First-principles data

Task: estimate the DFT-r2SCAN result for a (0 0 1)-oriented TiCu2 surface (No. 63) (d_slab = 10.9 Å).
Answer: surface energy γ 1.77 J/m²

Q: What does DFT-PBEsol give for a (0 0 1)-oriented C54-TiSi2 surface (d_slab = 6.4 Å)?
A: The surface energy γ is 2.13 J/m².

Q: What does SevenNet-l3i5+D3(BJ) (machine-learned potential) give for a (0 0 1)-oriented LiAlO2 surface (No. 92) (d_slab = 6.3 Å)?
A: The surface energy γ is 1.92 J/m².

Task: estimate the PET-OMAD-S (machine-learned potential) result for the (11-20) surface of wurtzite InAs (P63mc) (8.5 Å film).
Answer: surface energy γ 0.47 J/m²
As measured, InAs (F-43m) has a surface energy of 0.43 J/m² (single crystal, (110) face, indentation).

Task: estimate the PET-MAD-S 1.6 (machine-learned potential) result for a (0001)-oriented WCoAl surface (No. 151) (d_slab = 10.7 Å).
Answer: surface energy γ 1.98 J/m²

Q: What does MACE-MPA-0 (machine-learned potential) give for a (1 0 0)-oriented surface of güggenite (MgCu2O3) (d_slab = 6.0 Å)?
A: The surface energy γ is 0.85 J/m².

Q: What does DFT-PBE give for the (110) surface of LiBO2 (I-42d) (6.0 Å film)?
A: The surface energy γ is 0.70 J/m².

Task: estimate the DFT-PBE result for a (11-20)-oriented wurtzite BeTe surface (d_slab = 12.0 Å).
Answer: surface energy γ 0.37 J/m²

Task: estimate the rigid-ion Morse (force field) result for a (0 1 0)-oriented surface of brookite (TiO2) (d_slab = 13.9 Å).
Answer: surface energy γ 2.01 J/m²
As measured, TiO2 (brookite, Pbca) has a mean surface energy of 1 J/m² (calorimetry).

Task: estimate the DFT-PBE result for a (11-20)-oriented ordered Hf0.5Zr0.5 surface (No. 187) (d_slab = 7.9 Å) (remark: doubtful: it includes the strain energy of another functional's geometry).
Answer: surface energy γ 1.89 J/m²

Q: What does PW91 give for a (0 0 1)-oriented ZnP2O6 surface (No. 15) (d_slab = 7.1 Å) (remark: doubtful: it includes the strain energy of another functional's geometry)?
A: The surface energy γ is 1.23 J/m².

Q: What does DFT-PBE give for a (1 0 0)-oriented ZrO2 surface (No. 137) (d_slab = 3.6 Å) (remark: doubtful: it includes the strain energy of another functional's geometry)?
A: The surface energy γ is 0.76 J/m².
Experiment gives ZrO2 (tetragonal, P42/nmc) a mean surface energy of 0.9 J/m² (nanostructure, surface enthalpy, nanocrystalline samples, area from XRD crystallite size, oxide melt solution calorimetry).

Q: What does MACE-MPA-0 (machine-learned potential) give for a (0 1 0)-oriented Ta2WCN2 surface (No. 38) (d_slab = 13.2 Å)?
A: The surface energy γ is 2.37 J/m².

Task: estimate the MACE-MPA-0 (machine-learned potential) result for the (11-20) surface of KLuF4 (R-3m) (7.7 Å film).
Answer: surface energy γ 0.35 J/m²

Q: What does PET-OMAD-S (machine-learned potential) give for the (110) surface of Hf2CN (P4/mmm) (9.1 Å film)?
A: The surface energy γ is 1.65 J/m².

Task: estimate the MACE-MPA-0+D3(BJ) (machine-learned potential) result for the (100) surface of alpha-PbO2-type GeO2 (Pbcn) (4.3 Å film).
Answer: surface energy γ 1.59 J/m²